DFT results

DFT-LDA run on Cs₂SrRuO₆ (Fm3̄m) finished: incompressibility = 89 GPa
DFT (PBEsol) run on Sr3Ga2SnGe (Imm2) finished: incompressibility = 42 GPa